F atom adsorbed on Mo(321) at a F precoverage of 5.4 nm⁻², supercell area of 1.11 nm² / rev-vdW-DF2 / shortest bond from adsorbate F to surface Mo 2.12 Å